First-principles data

We ran DFT-HSE06 on the neutral point defect V<sub>Se</sub> (site 2 of 3) in Tl<sub>2</sub>SiSe<sub>3</sub> [No. 2] (36-atom cell) and found that its calculated maximum bandgap in the neighbourhood of the Fermi energy is 2.130 eV and its calculated energy gap between occupied and unoccupied states is 2.130 eV. Experiment gives undoped Tl2SiSe3 (phase not stated) a band gap of 2.1 eV.
When a sheet of MoSSe [R3m] (1 layer) is calculated with DFT (LDA) (remark: doubtful), the m<sub>h</sub>* (harmonic average over directions) is 0.643 m₀.
We ran r2SCAN+rVV10 on Cu<sub>8</sub>Cr(110) [No. 139] (10.8 Å film) and found that its work function is 4.5 eV.
When MoTa<sub>4</sub>(001) [No. 139] (8.2 Å film) is calculated with DFT-PBEsol, the density of states N(E) averaged over approximately E<sub>F</sub> ± 0.2 eV is 0.944 states/eV per atom.
When the neutral point defect V<sub>Mg</sub> (site 1 of 2) in TaHf<sub>2</sub>Mg<sub>3</sub>N<sub>6</sub> [No. 12] (36-atom cell) is calculated with DFT-r2SCAN, the mean outward NN displacement Δr around the defect is 0.105 Å and the largest displacement magnitude among host-lattice atoms is 0.121 Å.
When the point defect Zn<sub>Bi</sub> (site 2 of 2) in Bi<sub>2</sub>Sr<sub>2</sub>O<sub>5</sub> [No. 11] (1 in 8) is calculated with optB88-vdW, the total spin moment per cell is 0.999 Bohr magnetons and the largest atomic spin magnetic moment is 0.391 Bohr magnetons.
When the point defect Al<sub>Ge</sub> in a sheet of GeSe (6.25% Al) is calculated with HISS (remark: doubtful), the valence band maximum below the vacuum level is 5.3 eV.
We ran HSE03 on Zn<sub>2</sub>MgSSe<sub>2</sub> [No. 119] and found that its calculated energy gap is 2.8 eV.